Calculated properties

Crystal  Case  Theory  Remark  Result
Si substituting for Ta at the (11-21) twin boundary in WC-type TaN  one solute atom per 0.66 nm²  DFT-r2SCAN  not checked against measurements; the host has moments that may be an artifact  effect of solute on work of separation, per solute atom, Rice-Wang (positive = cohesion-enhancing, negative = embrittling), ground-state solute site on either fracture surface -2.64 eV; change in ideal work of separation per area, solute in its most stable free-surface site on either side -0.64 J m⁻²; fracture-surface segregation energy, lowest over the sites of both surfaces, relative to substitutional solute in bulk TaN (negative = attractive) -5.50 eV
Mg at the Σ11 (332)[1-10] symmetric tilt grain boundary in fcc Cu  one solute atom per 1.20 nm²  DFT-r2SCAN  only its sign was checked against measurements  Rice-Wang change in cleavage work per impurity atom (negative when embrittling), impurity left in place on cleavage -0.22 eV; segregation-induced change in ideal work of fracture per unit area, solute staying at its as-cleaved site -0.03 J m⁻²
Ru substituting for Ni at the coincidence interface of NiAl(110) with Ta-terminated WC-type TaN(0001)  solute coverage 1 atom per 1.51 nm², 13:20 coincidence cell, 16.1° rotation, TaN strained 1.5% and -0.6%  DFT-r2SCAN  this method missed its lab check; an idealized interface, with no sites tried inside the TaN; the host has moments that may be an artifact; the conductor would break within itself first  Rice-Wang change in work of separation per solute atom, solute on the TaN fracture surface (negative if embrittling) 0.90 eV; shift in the work of separation per unit interface area due to segregation, for cleavage leaving the solute on TaN 0.10 J m⁻²
Mn replacing Sc at the coincidence interface between Al3Sc(111) and Ru(0001)  solute coverage 1 atom per 0.87 nm², 3:13 coincidence cell, 16.1° rotation, Ru strained 2.7% and 2.7%  DFT-PBEsol  the same calculation in r2SCAN missed its lab check; an idealized interface, with no sites tried inside the Ru; the conductor would break within itself first  solute-induced change in the work of separation per solute atom in the Rice-Wang model, solute on the Ru side after fracture (negative = embrittling) 1.88 eV
Co at the coincidence interface of Mo(110) with two sheets of graphene  solute coverage of one atom per 1.12 nm², surface unit cells matched 16:22, relative rotation 6.2°, -0.1% and -2.6% strain on graphene  rev-vdW-DF2  the same calculation in r2SCAN missed its lab check; an idealized interface, with no sites tried inside the graphene  solute-induced change in the work of separation per solute atom in the Rice-Wang model, solute on the Mo side after fracture (negative = embrittling) 0.10 eV
Co occupying Al sites at the coincidence-lattice interface of RuAl(110) against Si-terminated SiC(111) of the 3C polytype  solute coverage 1 atom per 1.64 nm², 13:20 coincidence cell, 16.1° rotation, SiC strained 0.8% and -1.3%  DFT-PBEsol  the same calculation in r2SCAN missed its lab check; an idealized interface, with no sites tried inside the SiC  Rice-Wang change in work of separation per solute atom, solute on the RuAl fracture surface (negative if embrittling) 0.79 eV
titanium substituting for cobalt at the coincidence interface between Si-terminated CoSi2(111) and Ru(0001)  solute coverage 1 atom per 0.86 nm², 7:13 coincidence cell, 5.2° rotation, Ru strained 2% and 2%  RPBE  the same calculation in r2SCAN missed its lab check; an idealized interface, with no sites tried inside the Ru; the conductor would break within itself first  Rice-Wang change in work of separation per solute atom, solute on the CoSi2 fracture surface (negative if embrittling) 0.83 eV
H_i at the NiAl(110)/w-AlN(000-1) (N-terminated) commensurate interface  solute coverage 1 atom per 0.93 nm², 8:11 coincidence cell, 12.4° rotation, AlN strained 3.7% and -2.7%  DFT-PBEsol  the same calculation in r2SCAN missed its lab check; an idealized interface, with no sites tried inside the AlN; the conductor would break within itself first  Rice-Wang change in work of separation per solute atom, solute on the NiAl fracture surface (negative if embrittling) -0.34 eV
Hf at the (11-22)[1-100] symmetric tilt grain boundary in hcp Ru  one solute atom per 0.95 nm²  DFT-r2SCAN  only its sign was checked against measurements; the host has moments that may be an artifact  effect of solute on work of separation, per solute atom, Rice-Wang (positive = cohesion-enhancing, negative = embrittling), ground-state solute site on either fracture surface -0.57 eV; change in ideal work of separation per area, solute in its most stable free-surface site on either side -0.10 J m⁻²
F at the coincidence-site interface joining Ru(0001) to TiN(001)  solute coverage 1 atom per 1.01 nm², 16:11 coincidence cell, 4.3° rotation, TiN strained 3.1% and -0.2%  DFT-r2SCAN  this method missed its lab check; an idealized interface, with no sites tried inside the TiN  Rice-Wang change in work of separation per solute atom, solute on the TiN fracture surface (negative if embrittling) -2.69 eV; shift in the work of separation per unit interface area due to segregation, for cleavage leaving the solute on TiN -0.43 J m⁻²
Cu at the coincidence interface of Ir(111) with two sheets of graphene  solute coverage of one atom per 0.83 nm², surface unit cells matched 13:16, relative rotation 13.9°, -0.5% and -0.5% strain on graphene  rev-vdW-DF2  the same calculation in r2SCAN missed its lab check; an idealized interface, with no sites tried inside the graphene  solute-induced change in the work of separation per solute atom in the Rice-Wang model, solute on the Ir side after fracture (negative = embrittling) -0.01 eV
Au segregant at the O-terminated Cu(111)/SiO2(0001) coincidence interface (SiO2 as α-quartz)  solute coverage 1 atom per 0.66 nm², 4:1 coincidence cell, 0° rotation, SiO2 strained 2.8% and 2.8%  DFT-PBEsol  the same calculation in r2SCAN missed its lab check; an idealized interface, with no sites tried inside the SiO2; the conductor would break within itself first; the bare oxygen-rich face may have a lower form  solute-induced change in the work of separation per solute atom in the Rice-Wang model, solute on the Cu side after fracture (negative = embrittling) -0.37 eV